r2SCAN+rVV10 gives the Zr2S(100) surface (Pnma) a surface energy γ of 1.56 J/m^2. r²SCAN gives the KWO3(201) surface (Pn-3) (remark: may be polar) a surface energy γ of 0.81 J/m^2.